Simulation summary

As substituting for Si at the (111) twin boundary in MnP-type NiSi, one solute atom per 1.14 nm² by RPBE (remark: not checked against measurements; the cut leaves faces that lie above the crystal's plain ones) → ΔW_sep per solute atom (Rice-Wang), as-cleaved solute site, negative for embrittlement -0.67 eV
Ta-doped Σ13 (431)[1̄11] symmetric tilt grain boundary in bcc Mo, solute coverage of one atom per 1.01 nm² by PBEsol (remark: only its sign in r2SCAN was checked against measurements) → ΔW_sep per solute atom (Rice-Wang), as-cleaved solute site, negative for embrittlement 0.20 eV
S impurity at the (112̄3) symmetric tilt boundary with [11̄00] tilt axis in hexagonal close-packed Ru, solute coverage of one atom per 0.83 nm² by PBEsol (remark: only its sign in r2SCAN was checked against measurements) → ΔW_sep per solute atom (Rice-Wang), as-cleaved solute site, negative for embrittlement -2.44 eV
P substituting for Ir at the Σ3 (111)[1-10] symmetric tilt grain boundary in CsCl-type IrAl, one solute atom per 0.62 nm² by r2SCAN (remark: not checked against measurements; the fracture surfaces are metastable) → ΔW_sep per solute atom (Rice-Wang), as-cleaved solute site, negative for embrittlement -2.29 eV, solute-induced change in work of separation, without solute migration to a more stable surface site -0.59 J/m^2, surface segregation energy from a substitutional site in bulk IrAl, solute left at its as-cleaved site (negative if bound) -4.31 eV
Al substituting for Si at the Σ5 (310)[001] symmetric tilt grain boundary in fluorite CoSi2, one solute atom per 0.89 nm² by PBEsol (remark: not checked against measurements; the fracture surfaces are metastable; a lower, rearranged form isn't counted) → Rice-Wang change in cleavage work per impurity atom (negative when embrittling), impurity at its minimum-energy site on either cleaved surface -0.04 eV
interstitial B atom at the commensurate interface between the Si-terminated (111) surfaces of CoSi₂ and 3C-SiC, Γ = 1/1.10 atoms/nm², 9:13 interface supercell, twisted by 13.9°, SiC lattice strained 1.5% and 1.5% by RPBE (remark: the same calculation in r2SCAN missed its lab check; an idealized interface, with no sites tried inside the SiC) → Rice-Wang change in work of separation per solute atom, solute on the CoSi₂ fracture surface (negative if embrittling) 0.95 eV
rhenium at the coincidence-lattice interface of molybdenum (110) with the nitrogen-terminated (0001) face of WC-type TaN, Γ = 1/1.05 atoms/nm², 15:14 interface supercell, twisted by 0.4°, TaN lattice strained 1.4% and -0.7% by RPBE (remark: the same calculation in r2SCAN missed its lab check; an idealized interface, with no sites tried inside the TaN; the fracture surfaces are metastable) → ΔW_sep per solute atom (Rice-Wang), solute on the Mo fracture surface, negative for embrittlement 0.18 eV
Cl substituting for Al at the metastable form of the coincidence interface of RuAl(110) with O-terminated α-quartz SiO2(0001), Γ = 1/1.26 atoms/nm², 10:6 interface supercell, twisted by 0°, SiO₂ lattice strained 1.1% and -1% by r2SCAN (remark: this method missed its lab check; an idealized interface, with no sites tried inside the SiO2; the partner has distorted; the clean interface may be only metastable; may not be fully relaxed; the host has moments that may be an artifact; the interface was relaxed in a higher electronic state; the conductor would break within itself first; the fracture surfaces are metastable; the bare oxygen-rich face may have a lower form) → Rice-Wang change in work of separation per solute atom, solute on the RuAl fracture surface (negative if embrittling) -1.55 eV, change in work of separation per unit area, solute on the RuAl fracture surface -0.20 J/m^2
Mo substituting for Rh at the Σ3 (112)[1-10] symmetric tilt grain boundary in CsCl-type RhAl, one solute atom per 0.87 nm² by PBEsol (remark: not checked against measurements) → ΔW_sep per solute atom (Rice-Wang), as-cleaved solute site, negative for embrittlement 1.14 eV
nickel segregated at the Mo(001)∥TiN(001) coincidence interface, Γ = 1/0.79 atoms/nm², 8:9 interface supercell, twisted by 45°, TiN lattice strained -0.7% and -0.7% by r2SCAN (remark: this method missed its lab check; an idealized interface, with no sites tried inside the TiN) → ΔW_sep per solute atom (Rice-Wang), solute on the Mo fracture surface, negative for embrittlement 1.23 eV, change in the Griffith work of interfacial separation due to the solute (solute on the Mo fracture surface) 0.25 J/m^2
germanium at the coincidence-lattice interface of copper (111) with the nitrogen-terminated (111) face of TiN, Γ = 1/0.66 atoms/nm², 4:3 interface supercell, twisted by 30°, TiN lattice strained -2.4% and -2.4% by r2SCAN (remark: this method missed its lab check; an idealized interface, with no sites tried inside the TiN) → Rice-Wang change in work of separation per solute atom, solute on the TiN fracture surface (negative if embrittling) -1.77 eV, change in work of separation per unit area, solute on the TiN fracture surface -0.43 J/m^2
S substituting for Si at the coincidence interface of Si-terminated NiSi2(111) with Ti-terminated TiN(111), Γ = 1/0.88 atoms/nm², 7:12 interface supercell, twisted by 10.9°, TiN lattice strained -2.8% and -2.8% by PBEsol (remark: the same calculation in r2SCAN missed its lab check; an idealized interface, with no sites tried inside the TiN; the conductor would break within itself first) → Rice-Wang change in work of separation per solute atom, solute on the TiN fracture surface (negative if embrittling) -2.53 eV